First-principles data

At the transition-state theory on rev-vdW-DF2//r2SCAN+rVV10 level, the reaction SiH3CH3(g) → SiH3* + CH3* (dissociative adsorption) at two neighbouring top atoms (bare Si and bare Si) on hydrogen-passivated silicon (111) surface outside the reaction site (slab model with a 1.15 nm² lateral cell) (remark: r2SCAN+rVV10 missed its lab check on barriers) shows a log10 k (s⁻¹) for barrier crossing from the adsorbed state, 800 °C of 7.0 and a log10 k (s⁻¹) for barrier crossing from the adsorbed state, 1000 °C of 7.7.
At the transition-state theory on HSE06-D3(BJ)//r2SCAN+rVV10 level, the reaction O-H* + Hf(OiPr)4 → O-Hf(OiPr)3* + iPrOH (first ligand exchange) on hydroxylated monoclinic HfO2(-111) with 2.3 terminal and 2.3 bridging OH/nm² (slab model with a 1.31 nm² lateral cell) (remark: r2SCAN+rVV10 missed its lab check on barriers; the products lie above the transition state) shows a log10 k (s⁻¹) for barrier crossing from the adsorbed state, 100 °C of 5.4, a log10 k (s⁻¹) for barrier crossing from the adsorbed state, 200 °C of 7.0, a log10 k (s⁻¹) for barrier crossing from the adsorbed state, 300 °C of 8.0 and a log10 k (s⁻¹) for barrier crossing from the adsorbed state, 400 °C of 8.7.
At the transition-state theory on rev-vdW-DF2//r2SCAN+rVV10 level, the reaction SiH3* + H* → SiH2* + H2(g) (elimination from an adsorbed fragment; the group's H leaves with the other site's H, and its Si atom bonds to that site) at an atom of a step's edge and the lower terrace's nearest (C-SiH3 and Si-H) on otherwise H-passivated 4H-SiC(0001) surface with bilayer-high steps (slab model with a 2.62 nm² lateral cell) (remark: not checked against measurements; a lower path may exist) shows a base-10 logarithm of the rate constant (s⁻¹) at 1100 °C, with the start of the path as the reference state of 3.1, a base-10 logarithm of the rate constant (s⁻¹) at 1350 °C, with the start of the path as the reference state of 4.6 and a base-10 logarithm of the rate constant (s⁻¹) at 1600 °C, with the start of the path as the reference state of 5.7.
According to transition-state theory on HSE06-D3(BJ)//r2SCAN+rVV10, the reaction Sb(CH3)3(g) → Sb(CH3)2* + CH3* (dissociative adsorption) at two bonded surface atoms (bare Ge and bare Ge) on otherwise H-covered Ge(110) (1.36 nm² cell) (remark: r2SCAN+rVV10 missed its lab check on barriers; a higher saddle may lie on the way) has a log10 k (s⁻¹) for barrier crossing from the adsorbed state, 300 °C of -1.9, a log10 k (s⁻¹) for barrier crossing from the adsorbed state, 400 °C of 0.2 and a log10 k (s⁻¹) for barrier crossing from the adsorbed state, 500 °C of 1.8.
At the transition-state theory on ωB97M-V//r2SCAN+rVV10 level, the etch step (*Ge)(*GeH)(*Si)SiH + HF(g) + H2O(g) → (*Ge)(*GeH)(*Si)SiF + H2(g) + H2O(g) (HF replacing H, with H2O as the proton's relay) on Si0.5Ge0.5(100)-(2×1) slab with every dimer atom bonded to a single H (Si site with initial d(Si–H) = 1.49 Å, d(Si–Si) = 2.36 Å, d(Si–Ge) = 2.40, 2.45 Å, 1.22 nm² supercell) (remark: r2SCAN+rVV10 missed its lab check on barriers; one random arrangement of the alloy) shows a log10 k (k in s⁻¹) at 25 °C, starting from the adsorbed state of -8.8, a log10 k (k in s⁻¹) at 250 °C, starting from the adsorbed state of 0.1 and a log10 k (k in s⁻¹) at 600 °C, starting from the adsorbed state of 4.7.
At the transition-state theory on RPBE//r2SCAN+rVV10 level, the reaction Ga-O-H* + HfCl4 → Ga-O-HfCl3* + HCl (next cycle's ligand exchange; following O-H* + GaMe3 → O-GaMe2* + CH4 and then O-GaMe2* + H2O → O-GaMe(OH)* + CH4 and then O-GaMe(OH)* + H2O → O-Ga(OH)2* + CH4; the grafted Ga is bonded to one O and one OH of the surface) on α-cristobalite SiO2(101) with 4.9 single Si-OH groups per nm² (slab model with a 1.63 nm² lateral cell) (remark: r2SCAN+rVV10 missed its lab check on barriers; the products lie above the transition state) shows a log10 k (s⁻¹) for barrier crossing from the adsorbed state, 100 °C of 2.4, a log10 k (s⁻¹) for barrier crossing from the adsorbed state, 200 °C of 4.7, a log10 k (s⁻¹) for barrier crossing from the adsorbed state, 300 °C of 6.2 and a log10 k (s⁻¹) for barrier crossing from the adsorbed state, 400 °C of 7.3.
At the transition-state theory on RPBE//r2SCAN+rVV10 level, the reaction NH2* + H* → NH3(g) (recombinative desorption) at two neighbouring top atoms (Al-NH2 and Al-H) on otherwise H-covered AlN(0001) (H on three top atoms in four, 1.00 nm² cell) (remark: r2SCAN+rVV10 missed its lab check on barriers; the path was followed in a higher electronic state; the products lie above the transition state; the surface rearranged as it relaxed) shows a log10 of the barrier-crossing rate constant (k in s⁻¹) at 1100 °C of 5.5, a log10 of the barrier-crossing rate constant (k in s⁻¹) at 1350 °C of 6.8 and a log10 of the barrier-crossing rate constant (k in s⁻¹) at 1600 °C of 7.8.
At the transition-state theory on RPBE//r2SCAN+rVV10 level, the reaction Sn (adatom) + Ga (top layer) → Sn (top layer) + Ga (adatom) (an adatom's exchange into the top layer) on clean GaSb(110) (1.58 nm² cell) (remark: not checked against measurements) shows a log10(k/s⁻¹) at 400 °C of 5.6, a log10(k/s⁻¹) at 550 °C of 6.9 and a log10(k/s⁻¹) at 700 °C of 7.8.